Calculated properties

rhombohedral InP₃ (space group R3̄m), geometry optimized at the r²SCAN level | DFT-HSE06 | v_F (Fermi-surface average) 6.03 ×10⁵ m/s